Calculations on Sn₂TiO₄ (C2/m, No. 12) with r2SCAN+rVV10 yield an enthalpy of formation of -2.18 eV/atom. Calculations on AuIrO4 (P2/m) with DFT-r2SCAN yield an enthalpy of formation of -0.43 eV/atom.